DFT results

Compound; Case; Theory; Remark; Result
bare α-Al2O3(0001); "Si atom (in C4H12NSi; bonded to 2 C and N, and to O of the surface) of reacted SiMe2(NMe2)2 (split into C4H12NSi (on Al and O) and C2H6N (on Al)), coverage 0.73 per nm²"; PBEsol ΔSCF on r2SCAN+rVV10 geometries; "its lab check passed, but had no case like this; other products may be lower"; core-level Si 2p3/2 binding energy (from the vacuum level of the adsorbate-free surface, calibrated to one measured line) 106.59 eV
β-Si3N4(0001) (6.0 NH2/nm², 6.0 NH/nm²); "Si atom (in Cl3Si; bonded to 3 Cl, and to N of the surface) of the adsorbed product of the step N-H* + SiCl4 → N-SiCl3* + HCl, surface coverage 0.67 nm⁻²"; r2SCAN ΔSCF on r2SCAN+rVV10 geometries; "its lab check passed, but had no case like this; the product may have lower forms"; "core-level Si 2p3/2 binding energy (from the vacuum level of the adsorbate-free surface, calibrated to one measured line) 107.38 eV; core-level Si 2p3/2 binding-energy shift (relative to the substrate's own line) 2.71 eV; initial-state part of the Si 2p3/2 shift (relative to the substrate's own line) 2.45 eV; final-state (screening) part of the Si 2p3/2 shift (relative to the substrate's own line) 0.26 eV"
2×1-reconstructed Si(100) slab with both atoms of every dimer singly Cl-terminated; "surface Si atom (bonded to Cl and 2 Si, and to O of the adsorbate; 1.9 Å below the adsorbate-free surface's top heavy atom) beside reacted benzaldehyde (inserted into a surface Si-Si bond), surface coverage 0.85 nm⁻²"; HSE06 ΔSCF on r2SCAN+rVV10 geometries; "its lab check passed, but had no case like this; other products may be lower"; "core-level Si 2p3/2 binding energy (from the vacuum level of the adsorbate-free surface, calibrated to one measured line) 106.59 eV; core-level Si 2p3/2 binding-energy shift (relative to the substrate's own line) 1.52 eV"
clean (010) face of orthorhombic NiSi (Pnma, shortest axis b); "surface Si atom (bonded to H, 4 Ni and Si; 0.1 Å above the adsorbate-free surface's top heavy atom) beside reacted HBr (split into Br (on Si) and H (on Si)), surface coverage 0.89 nm⁻²"; r2SCAN ΔSCF on r2SCAN+rVV10 geometries; "its lab check passed, but had no case like this; the thin slab distorts; the surface is metastable, as it has a lower form; other products may be lower"; "core-level Si 2p3/2 binding energy (from the Fermi level, calibrated to one measured line) 99.13 eV; core-level Si 2p3/2 binding-energy shift (relative to the substrate's own line) -0.44 eV; initial-state part of the Si 2p3/2 shift (relative to the substrate's own line) -0.54 eV; final-state (screening) part of the Si 2p3/2 shift (relative to the substrate's own line) 0.10 eV"
dehydrated a-SiO2 (strained, exposed Si sites, 1.4 free OH nm⁻²); "surface Si atom (bonded to 3 O, and to O of the adsorbate; 1.5 Å below the adsorbate-free surface's top heavy atom) beside reacted HCOOH (split into CHO2 (on Si) and H (on O)), surface coverage 0.69 nm⁻²"; r2SCAN ΔSCF on r2SCAN+rVV10 geometries; "its lab check passed, but had no case like this; one small patch, and a learned potential made the glass; the surface is metastable, as it has a lower form; other products may be lower"; "core-level Si 2p3/2 binding energy (from the vacuum level of the adsorbate-free surface, calibrated to one measured line) 109.34 eV; core-level Si 2p3/2 binding-energy shift (relative to the substrate's own line) 0.53 eV; initial-state part of the Si 2p3/2 shift (relative to the substrate's own line) 0.45 eV; final-state (screening) part of the Si 2p3/2 shift (relative to the substrate's own line) 0.08 eV"
bare CoSi2(111), ending in a Si-Co-Si trilayer; "surface Si atom (bonded to 2 Co and Si, and to O of the adsorbate; 0.1 Å above the adsorbate-free surface's top heavy atom) beside adsorbed atomic O, coverage 0.91 per nm²"; RPBE ΔSCF on r2SCAN+rVV10 geometries; "its lab check passed, but had no case like this; a bond of the surface opens"; "core-level Si 2p3/2 binding energy (from the Fermi level, calibrated to one measured line) 99.37 eV; core-level Si 2p3/2 binding-energy shift (relative to the substrate's own line) -0.13 eV"
bare AlN(10-10); Si atom (bonded to 4 F) of intact adsorbed SiF4, coverage 1.08 per nm²; PBEsol ΔSCF on r2SCAN+rVV10 geometries; "its lab check passed, but had no case like this; at best metastable, as a reacted form is lower; less sure, as electrons probably drifted into a level that the hole pulls down"; core-level Si 2p3/2 binding energy (from the vacuum level of the adsorbate-free surface, calibrated to one measured line) 111.16 eV
GaAs(110) with 1 ML of OH on Ga and 1 ML of H on As (1 ML = one per top-layer atom of that element); "Si atom (in C3H9Si; bonded to 3 C, and to O of the surface) of the adsorbed product of the step O-H* + SiMe3(NMe2) → O-SiMe3* + HNMe2, surface coverage 0.74 nm⁻²"; HSE06 ΔSCF on r2SCAN+rVV10 geometries; "its lab check passed, but had no case like this; the surface is metastable, as it has a lower form; the product may have lower forms"; core-level Si 2p3/2 binding energy (from the vacuum level of the adsorbate-free surface, calibrated to one measured line) 105.12 eV
Cl-terminated Si0.5Ge0.5(100)-(2×1) (one Cl per dimer atom); -; HSE06 ΔSCF on r2SCAN+rVV10 geometries; one random arrangement of the alloy; core-level Si 2p3/2 binding energy (interior line, about 6 Å deep, from the vacuum level, calibrated to one measured line) 105.43 eV
bare (001) surface of C54-TiSi2; "surface Si atom (bonded to 2 Si and 3 Ti, and to 2 Si of the adsorbate; 0.1 Å below the adsorbate-free surface's top heavy atom) beside reacted Si2Cl6 (split into Cl2Si2 (on Si and Ti), 3 × Cl (on Ti) and Cl (on Si and Ti)), surface coverage 0.64 nm⁻²"; RPBE ΔSCF on r2SCAN+rVV10 geometries; "its lab check passed, but had no case like this; the thin slab distorts; the surface is metastable, as it has a lower form; other products may be lower"; "core-level Si 2p3/2 binding energy (from the Fermi level, calibrated to one measured line) 99.44 eV; core-level Si 2p3/2 binding-energy shift (relative to the substrate's own line) 0.36 eV"
hydroxylated monoclinic HfO2(-111), with 2.3 terminal OH and 2.3 bridging OH per nm²; "Si atom (in Cl5Si2; bonded to 3 Cl and Si) of the adsorbed product of the step O-H* + Si2Cl6 → O-Si(SiCl3)Cl2* + HCl (SiCl3 = trichlorosilyl), coverage 0.76 per nm²"; PBEsol ΔSCF on r2SCAN+rVV10 geometries; "its lab check passed, but had no case like this; the product may have lower forms"; core-level Si 2p3/2 binding energy (from the vacuum level of the adsorbate-free surface, calibrated to one measured line) 106.69 eV
Mo(110) with one threefold-site O atom per two top-layer Mo atoms (2×1 periodicity); "Si atom (in ClH2Si; bonded to 2 H and Cl, and to O of the surface) of reacted SiH2Cl2 (split into ClH2Si (on O) and Cl (on Mo)), surface coverage 0.89 nm⁻²"; r2SCAN ΔSCF on r2SCAN+rVV10 geometries; "its lab check passed, but had no case like this; other products may be lower"; core-level Si 2p3/2 binding energy (from the Fermi level, calibrated to one measured line) 102.20 eV